Task: estimate the r2SCAN+rVV10 result for a C atom (in C9H17N2O3Zr; bonded to 2 H, N and O) of the adsorbed product of the step O-Zr(C5H5)(NMe2)2* + O3 → O-Zr(C5H5)(NMe2)(NMeCH2-OOOH)* (earlier: ZrCp(NMe2)3 binds at O-H and loses NMe2 as HNMe2) on hydroxylated ($\bar{1}$11) face of monoclinic-phase ZrO$_2$ bearing 4.5 bridging OH groups per square nanometer (coverage 0.75 per nm²) (remark: the product may have lower forms).
Answer: min. C-H bond distance 1.09 Å, longest C-H bond distance 1.10 Å, length of the C–N bond 1.43 Å, length of the C–O bond 1.48 Å and height z (z = 0 at the top heavy atom of the adsorbate-free surface) 1.1 Å

Q: What does r2SCAN+rVV10 give for a C atom (in C3H9Si; bonded to 3 H and Si, and to Ta of the surface; one of 2 alike) of reacted SiHMe3 (split into C3H9Si (on Ta) and H (on Ta)) on bare Ta(110) (coverage 0.81 per nm²) (remark: other products may be lower)?
A: The min. C-H bond distance is 1.09 Å, the longest C-H bond distance is 1.12 Å, the length of the C–Si bond is 1.93 Å, the r(C_ads–Ta_surf) is 2.66 Å and the height z (z = 0 at the top heavy atom of the adsorbate-free surface) is 2.8 Å.

Task: estimate the r2SCAN+rVV10 result for a C atom (in C6H18N3O3Ti; bonded to 2 H, N and O) of the adsorbed product of the step O-Ti(NMe2)3* + O3 → O-Ti(NMe2)2(NMeCH2-OOOH)* (earlier: Ti(NMe2)4 binds at O-H and loses NMe2 as HNMe2) on hydroxylated anatase TiO2(001), with 4.7 terminal OH per nm² (coverage 0.78 per nm²) (remark: the real surface's full reconstruction is left out; the product may have lower forms).
Answer: min. C-H bond distance 1.09 Å, longest C-H bond distance 1.10 Å, length of the C–N bond 1.39 Å, length of the C–O bond 1.51 Å and height z (z = 0 at the top heavy atom of the adsorbate-free surface) 1.3 Å

Task: estimate the r2SCAN+rVV10 result for a C atom (bonded to 3 H and C; one of 2 alike) of intact adsorbed SiH3(NEt2) on pristine Cu(111) (coverage 1.14 per nm²).
Answer: min. C-H bond distance 1.09 Å, longest C-H bond distance 1.10 Å, length of the C–C bond 1.52 Å and height z (z = 0 at the top heavy atom of the adsorbate-free surface) 3.2 Å

Task: estimate the r2SCAN+rVV10 result for a C atom (bonded to 2 H, C and Ga; C-C 1.53 Å, C-Ga 1.98 Å; one of 2 alike) of intact adsorbed GaEt3 on bare Ge(100), with buckled dimers (p(2×2)) (coverage 0.78 per nm²) (remark: at best metastable, as a reacted form is lower).
Answer: min. C-H bond distance 1.09 Å, longest C-H bond distance 1.10 Å and height z (z = 0 at the top heavy atom of the adsorbate-free surface) 3.5 Å

Q: What does r2SCAN+rVV10 give for a C atom (bonded to 2 H, N and C; one of 6 alike) of intact adsorbed Ta(NtBu)(NEt2)3 on bare β-Si3N4(0001) (coverage 0.67 per nm²) (remark: the surface is metastable, as it has a lower form)?
A: The min. C-H bond distance is 1.08 Å, the longest C-H bond distance is 1.10 Å, the length of the C–N bond is 1.48 Å, the length of the C–C bond is 1.53 Å and the height z (z = 0 at the top heavy atom of the adsorbate-free surface) is 5.4 Å.

Q: What does r2SCAN+rVV10 give for a C atom (bonded to 3 H and N; C-N 1.49 Å; one of 2 alike) of intact adsorbed Hf(NMe2)4 on Cl/Si$_{0.5}$Ge$_{0.5}$(100)-(2×1) with two Cl per dimer, one on each atom (coverage 0.82 per nm²) (remark: one random arrangement of the alloy; at best metastable, as a reacted form is lower)?
A: The min. C-H bond distance is 1.09 Å, the longest C-H bond distance is 1.10 Å and the height z (z = 0 at the top heavy atom of the adsorbate-free surface) is 0.5 Å.

Q: What does r2SCAN+rVV10 give for a C atom (in C5H13O2Si; bonded to 2 H, C and Si) of reacted Si(nPr)(OMe)3 (split into C5H13O2Si (on W) and CH3O (on W)) on pristine W(110) (coverage 0.67 per nm²) (remark: other products may be lower)?
A: The min. C-H bond distance is 1.09 Å, the longest C-H bond distance is 1.10 Å, the length of the C–C bond is 1.53 Å, the length of the C–Si bond is 1.88 Å and the height z (z = 0 at the top heavy atom of the adsorbate-free surface) is 3.9 Å.